Q: What does LDA give for In$_3$La (Pm$\bar{3}$m, no. 221) (remark: doubtful)?
A: The Fermi velocity averaged over the Fermi surface is 4.962 10⁵ m/s.

Q: What does PBE give for CoMo (P4/mmm, no. 123)?
A: The Fermi velocity averaged over the Fermi surface is 5.463 10⁵ m/s.

Task: estimate the PW91 result for CrB-type CaSi (Cmcm, no. 63) (remark: doubtful).
Answer: Fermi velocity averaged over the Fermi surface 3.458 10⁵ m/s

Task: estimate the LDA result for ZrN (P63/mmc) (remark: doubtful).
Answer: Fermi velocity averaged over the Fermi surface 4.802 10⁵ m/s

Task: estimate the PBEsol result for L12 TiPd3 (Pm-3m).
Answer: Fermi velocity averaged over the Fermi surface 2.536 10⁵ m/s

Task: estimate the PBEsol result for BaHfO2 (R3m).
Answer: Fermi velocity averaged over the Fermi surface 1.978 10⁵ m/s

Q: What does PBE+D3(BJ)+SOC give for fcc Cd (remark: doubtful)?
A: The Fermi velocity averaged over the Fermi surface is 13.37 10⁵ m/s.

Q: What does optB88-vdW give for BaSi (Cmcm, no. 63) (remark: doubtful)?
A: The Fermi velocity averaged over the Fermi surface is 2.892 10⁵ m/s.